DFT results

We ran HISS on substitutional As on the S site (As_S) (next to 2 Mo and 1 V) in a sheet of molybdenum vanadium sulfide MoVS4 (1 in 24) and found that its density of states within about 0.4 eV of the Fermi level is 0.209 states/eV per atom.
We ran DFT-r2SCAN on a neutral Au-on-Cu antisite (AuCu) (site 2 of 7) in Au-Cu-Al compound AuCu14Al (space group Amm2, orthorhombic) (48-atom cell) and found that its density of states within about 0.4 eV of the Fermi level is 0.295 states/eV per atom.
When substitutional Sn on the Al site (SnAl) (site 4 of 4) in Ca-Mg-Al compound CaMg3Al8 (space group P3m1, trigonal) (1 in 24) is calculated with HSE12, the density of states within about 0.4 eV of the Fermi level is 0.354 states/eV per atom.
When a neutral Mg-on-Cu antisite (MgCu) (site 3 of 3) in Mg-Rh-Cu compound Mg4RhCu3 (space group P4/mmm, tetragonal) (32-atom cell) is calculated with r²SCAN+SOC, the density of states within about 0.4 eV of the Fermi level is 0.381 states/eV per atom.